{"compound": "AlCoY2O6", "space_group": "P2_1/c, #14", "method": "r²SCAN+SOC", "valence-band spin splitting [meV]": 0.00, "valence-band linear Rashba/Dresselhaus spin-splitting coefficient [eV Å]": 0.00, "spin splitting ΔCB [meV]": 0.00, "SOC-induced spin-splitting parameter α (conduction band) [eV Å]": 0.00}
{"compound": "AgLa3GeS7", "space_group": "P6_3, #173", "method": "r2SCAN", "4d orbital population per Ag atom (occupied states)": 9.8, "band center ε_4d − E_VBM of occupied Ag states [eV]": -3.61, "5d orbital population per La atom (occupied states)": 1.7, "4f orbital population per La atom (occupied states)": 0.2, "band center ε_4f − E_VBM of occupied La states [eV]": -1.35, "4s orbital population per Ge atom (occupied states)": 1.2}
{"compound": "WLa3O6Cl3", "space_group": "P6_3/m, #176", "method": "r2SCAN", "atomization energy per atom with SOC [eV per atom]": 6.29}
{"compound": "MnCoBr4", "space_group": "C2/m, #12", "method": "r²SCAN+U+rVV10", "E_above_hull [meV atom⁻¹]": 5, "volumetric mass density [g/cm3]": 4.64}
{"compound": "Sn4Ag3MgLa2", "space_group": "P-4m2, #115", "method": "r2SCAN", "ρλ product along the least favorable axis [×10⁻¹⁶ Ω m²]": 103}
{"compound": "Sr3Ga3Ge2SbO14", "space_group": "P321", "method": "r2SCAN", "effective mass of conduction electrons within the a–b plane [m_0]": 0.40, "electron effective mass me* along the c direction [m_0]": 0.39}
{"compound": "Fe2Ra3O6", "space_group": "I4/mmm, #139", "method": "r²SCAN+U", "E_above_hull [meV atom⁻¹]": 0.0, "volumetric mass density [g/cm3]": 8.01, "formation energy E_f calculated with spin–orbit coupling (SOC) [eV per atom]": -2.324}
{"compound": "CuAg5F8", "space_group": "Cm, #8", "method": "r²SCAN+U", "E_above_hull [meV atom⁻¹]": 36, "volumetric mass density [g/cm3]": 6.53}
{"compound": "Fr2TlAuCl6", "space_group": "Fm-3m", "method": "r²SCAN+rVV10", "mean Bader atomic volume of francium [Å^3]": 40.8, "mean Bader atomic volume of thallium [Å^3]": 20.1, "mean Bader atomic volume of gold [Å^3]": 19.0, "mean Bader atomic volume of chlorine [Å^3]": 29.2}
{"compound": "Ga3IrSc6", "space_group": "P2_1/m, #11", "method": "r2SCAN", "net spin moment [Bohr magnetons per atom]": 0.00}
{"compound": "Sr3GeO5", "space_group": "P4/ncc, #130", "method": "r²SCAN shifted to the HSE06 gap", "long-wavelength limit of the optical refractive index n∞": 1.79, "ε∞": 3.19, "n(589 nm)": 1.81, "Δn(λ → ∞)": 0.018, "double refraction for 589 nm light": 0.019, "νd": 45}
{"compound": "BiGaIn", "space_group": "P2_1/m, #11", "method": "r²SCAN+rVV10", "6s orbital population per Bi atom (occupied states)": 1.7, "normalized first moment of the occupied Bi 6s projected density of states about EF [eV]": -10.75, "6p orbital population per Bi atom (occupied states)": 3.0, "normalized first moment of the occupied Bi 6p projected density of states about EF [eV]": -3.01}